With r²SCAN, we obtain for tetragonal Hf₈Ti₂₅Si₁₅ (space group I422) an enthalpy of formation of -0.6 eV per atom.